According to r2SCAN shifted to the HSE06 gap, Zr₃N₄ [R3̄m] has a refractive index perpendicular to the c axis at 589 nm of 3.35 and a refractive index at 589 nm for light polarized along c of 3.02. As measured, Zr3N4 (phase not stated) has a refractive index of 3.2.

At the r2SCAN+U+rVV10 level, Cs₂AgVCl₆ [C2/m] shows a distance to the convex hull of 0.0 meV per atom and a mass density of 3.79 g/cm3.